Computed values

r²SCAN, against HSE06's band edges run on rhombohedral NaIrS2 (R-3m), H_i finished: defect donor level below the conduction band edge = 1.01 eV, acceptor ionization energy ΔEA from the valence band edge = 1.15 eV, deepest defect level measured from the nearest band edge = 1.01 eV
r²SCAN, against HSE06's band edges run on sulvanite-type Cu3TaTe4, H_i finished: defect donor level below the conduction band edge = 1.18 eV, interstitial hydrogen acceptor energy EA − EV = 0.98 eV, deepest defect level measured from the nearest band edge = 0.80 eV
r²SCAN, against HSE06's band edges run on antifluorite Li2Te, V_Li finished: defect donor level below the conduction band edge = 3.20 eV, acceptor ionization energy ΔEA from the valence band edge = 0.60 eV, deepest defect level measured from the nearest band edge = 0.60 eV
r²SCAN+rVV10, against HSE06's band edges run on Lu2Te3 (R-3), interstitial H finished: defect donor level below the conduction band edge = 0.97 eV, interstitial hydrogen acceptor energy EA − EV = 0.52 eV, deepest defect level measured from the nearest band edge = 0.52 eV
r²SCAN, against HSE06's band edges run on K2NiF4-type Cs2CdCl4, S_Cl finished: defect donor level below the conduction band edge = 2.82 eV, acceptor ionization energy ΔEA from the valence band edge = 2.43 eV, deepest defect level measured from the nearest band edge = 2.10 eV
r²SCAN+rVV10, against HSE06's band edges run on orthorhombic Cs3TaSe4 (Pnma), As_Se finished: defect donor level below the conduction band edge = 2.78 eV, acceptor ionization energy ΔEA from the valence band edge = 1.51 eV, deepest defect level measured from the nearest band edge = 1.51 eV
r²SCAN, against HSE06's band edges run on trigonal YAgTe2 (P3m1), H_i finished: defect donor level below the conduction band edge = 1.12 eV, interstitial hydrogen acceptor energy EA − EV = 0.66 eV, deepest defect level measured from the nearest band edge = 0.66 eV
r²SCAN, against HSE06's band edges run on monoclinic Li5SiN3 (C2/m), C_N finished: defect donor level below the conduction band edge = 3.41 eV, EA − EV = 1.58 eV, deepest defect level measured from the nearest band edge = 1.58 eV